We ran PBEsol on monolayer GeSe in the SnS structure (ε_xx = ε_yy = +2%, geometry optimized from a polar structure) (remark: not checked against measurements) and found that its 2D stress along the armchair axis (positive if tensile) is 0.94 N/m and its 2D stress along the zigzag axis (positive if tensile) is 1.44 N/m.
When a single-layer SnS sheet with the SnS-type lattice (ε_xx = ε_yy = -2%, geometry optimized from a polar structure) is calculated with r2SCAN+rVV10 (remark: not checked against measurements), the 2D stress along the armchair axis (positive if tensile) is -0.65 N/m and the 2D stress along the zigzag axis (positive if tensile) is -1.21 N/m.
We ran r²SCAN on an SnS-type monolayer of SnTe (at -2% biaxial strain, relaxed from a polar start) (remark: not checked against measurements) and found that its 2D stress along the armchair axis (positive if tensile) is -0.81 N/m and its 2D stress along the zigzag axis (positive if tensile) is -1.28 N/m.
When monolayer GeS in the SnS structure (ε_xx = ε_yy = -1%, geometry optimized from a polar structure) is calculated with LDA (remark: not checked against measurements), the 2D stress along the armchair axis (positive if tensile) is -0.67 N/m and the 2D stress along the zigzag axis (positive if tensile) is -0.97 N/m.